With r2SCAN+rVV10, we obtain for polar orthorhombic (Pca21) ZrO2 with Y on 6.25% of the cation sites and compensating vacancies on 1.56% of the O sites ((001) film at 0% biaxial strain, one quasi-random Zr30Y2O63 cell, single domain, axis 1 the long one and 3 along the polarization as counted from fluorite) (remark: not checked against measurements) a piezoelectric constant d33,f of a clamped film (along its normal) of -4.10 pm/V. With r2SCAN + Landauer transport, we obtain for Al at the Σ3 (112)[1-10] symmetric tilt grain boundary (coherent twin) in bcc Mo (substituting for Mo, 2.74 solute atoms per nm²) (remark: this method missed its lab check on pure metals' clean boundaries; the solute hardly binds there; the solute's site lies off the boundary plane; may not be converged) a specific resistance added to the clean boundary's of 0.218 fΩ m², a specific resistance of 0.878 fΩ m², a mean electron reflection probability of 51.3 % and a Landauer conductance per area of 0.5841 ×10¹⁵ S/m². With r²SCAN, we obtain for tungsten on the carbon site (W_C) in 3C-SiC (q = +2, with off-site relaxation of the tungsten atom) an on-site force constant of W (softest direction) of 17.7 eV/Å², an on-site force constant of W (intermediate direction) of 37.0 eV/Å² and an on-site force constant of W (stiffest direction) of 37.0 eV/Å². With r2SCAN+rVV10, we obtain for the H-MoSTe/WSe2 heterobilayer with AbA BaB stacking (top layer Te-Mo-S from the bottom up) (stacking order: bottom → top, anions: uppercase, in-plane lattices: strained to match) (remark: not checked against measurements) a calculated band gap of 0.90 eV. Calculations on an O atom (neighbours Ga at 1.90 Å (which has 4 O), Ga at 1.90 Å (4 O), Ga at 1.92 Å (3 O); 2.55 Å from the defect) at an O vacancy (charge +1; the missing O was bonded to 1 In, 1 Ga and 1 Zn; nearest metals Ga at 1.9 Å, Zn at 2.3 Å, In at 2.5 Å, Ga at 3.2 Å and Zn at 3.2 Å) in amorphous 1:2:1 indium-gallium-zinc oxide with LAK on r2SCAN geometries (remark: not checked against measurements; a learned potential made the glass; this form is never the stable one in HSE06) yield an isotropic ¹⁷O hyperfine coupling of -103 MHz, a principal ¹⁷O hyperfine value (smallest in size) of -93.0 MHz, a principal ¹⁷O hyperfine value (middle in size) of -94.0 MHz and a principal ¹⁷O hyperfine value (largest in size) of -123 MHz. With RPBE ΔSCF on r2SCAN+rVV10 geometries, we obtain for an F atom (bonded to Al and Ru of the surface) of adsorbed atomic F on clean RuAl(110) (areal coverage of 1.00 per square nanometer) (remark: not checked against measurements) a core-level F 1s binding-energy shift (relative to F bonded to H in gaseous HF, after adding the adsorbate-free surface's work function) of -5.54 eV. Calculations on AlH(CH3)I* dissociation into AlHI* and CH3* on the Al-terminated θ-CuAl2(001) surface with rev-vdW-DF2 yield a Al-C distance in the transition state (breaking bond) of 2.71 Å, a magnitude of the transition state's imaginary frequency (rigid slab) of 70 cm-1, a net Bader charge on the adsorbate in the transition state of -0.73 e and a zero-point correction to the forward barrier of -0.01 eV. Calculations on bismuth on the indium site (Bi_In) in cubic In2O3 (charge +2, on the In site with 6 O at 2.18 Å, atom: In with 6 O at 2.10 to 2.30 Å, 3.4 Å from the defect) with HSE06 ΔSCF on r2SCAN geometries (remark: such values missed their lab check, which had only other elements) yield a core-level In 3d binding-energy shift (relative to the same site in the perfect crystal) of 0.86 eV and a core-level In 3d binding-energy shift (relative to the mean over In's sites in the perfect crystal) of 0.87 eV. Calculations on an O atom (bonded to 1 In and 2 Ga; to 1 In and 3 Ga without the defect; 3.27 Å from the defect) at interstitial H (charge +1; as a hydroxyl; nearest metals Ga at 2.6 Å, Zn at 2.6 Å, Ga at 2.6 Å, Ga at 2.9 Å and Ga at 3.3 Å) in amorphous 2:3:1 indium-gallium-zinc oxide with r²SCAN (remark: not checked against measurements; a learned potential made the glass; without the cell's charged background, about 0.2 eV higher per unit of positive charge; with the core hole its sign may differ) yield an initial-state O 1s binding-energy shift (relative to its element's mean in the defect-free film) of -0.07 eV and an initial-state O 1s binding-energy shift (relative to the same atom without the defect) of 0.19 eV. With LAK, we obtain for CaAg [Cmcm] (structure optimized with r2SCAN, axes chosen so that b > c > a) a ballistic conductance per area (across the (111) plane) of 0.594 ×10¹⁵ S/m². Calculations on the reaction OH* + benzotriazole → C6H4N3* + H2O on a-HfO2 with a surface OH coverage of 6.7 per nm² (surface cell area 1.19 nm², p = 10 Pa) with transition-state theory on HSE06-D3(BJ)//r2SCAN+rVV10 (remark: r2SCAN+rVV10 missed its lab check on sticking probabilities; a lower path may exist; one patch of a glass that a learned potential made; other bonds change too) yield a Arrhenius activation energy of the reaction from the adsorbed state (250 °C) of 0.32 eV, a log10 of the rate constant of the reaction from the adsorbed state in s⁻¹ (250 °C) of 10.2, a log10 of the reverse rate constant in s⁻¹ (250 °C) of 12.9 and a log10 of the forward rate per site in s⁻¹, ignoring the reverse reaction (250 °C) of 4.3. With transition-state theory on optB88-vdW//r2SCAN+rVV10, we obtain for the reaction O-H* + butanal → O-(butanal·H)* on amorphous TiO2 with 4.1 OH per nm² (1.46 nm² cell, gas at 10 Pa) (remark: r2SCAN+rVV10 missed its lab check on sticking probabilities; one patch of a glass that a learned potential made) a Arrhenius activation energy of the reaction from the adsorbed state (250 °C) of 0.64 eV, a log10 of the rate constant of the reaction from the adsorbed state in s⁻¹ (250 °C) of 5.8, a log10 of the reverse rate constant in s⁻¹ (250 °C) of 10.2 and a log10 of the forward rate per site in s⁻¹, ignoring the reverse reaction (250 °C) of 3.2. Calculations on a surface O atom (bonded to Si, and to Hf of the adsorbate; accepting an H bond from O; 0.6 Å below the adsorbate-free surface's top heavy atom; one of 2 alike) beside the adsorbed product of the step O-H* + O-Hf(C5H5)(NMe2)2* → (O)2Hf(C5H5)(NMe2)* + HNMe2 (earlier: HfCp(NMe2)3 binds at O-H and loses NMe2 as HNMe2) on amorphous SiO2 with 4.1 OH per nm² (coverage 0.69 per nm²) with HSE06 ΔSCF on r2SCAN+rVV10 geometries (remark: its lab check passed, but had no case like this; one small patch, and a learned potential made the glass; the surface is metastable, as it has a lower form; the product may have lower forms) yield a core-level O 1s binding energy (from the vacuum level of the adsorbate-free surface, calibrated to one measured line) of 537.18 eV and a core-level O 1s binding-energy shift (relative to the substrate's own line) of -0.99 eV. Calculations on the aqueous cleavage of the Ge-O bond of Ge(GeH3)3-OH (a cluster model of germanium) by HF (3 further explicit waters, etchant at 1 mol/L, direct path with no adduct) with PBE0-D3(BJ)/SMD//B3LYP-D4 (remark: this method missed its lab check) yield a Gibbs energy barrier at 25 °C (largest rise from the reactants or any minimum reached first) of 77.1 kJ/mol and a log10 of the Eyring rate per bond in s⁻¹ (25 °C, 1 mol/L of etchant) of -0.7. Calculations on SiH3SiH2 on the Ni/Si-terminated NiSi(010) surface (b < a < c setting) with optB88-vdW//rev-vdW-DF2 (remark: the same calculation in rev-vdW-DF2 missed its lab check; an adsorbate has partly split) yield a formation energy (against SiH4(g) and H2(g)) of -1.08 eV. Calculations on the gas-phase dissociation Ni(CO)(PMe3) → Ni(CO) + PMe3 with ωB97M-V//ωB97X-D3(BJ) (remark: not checked against measurements) yield a bond dissociation energy at 0 K of 1.81 eV.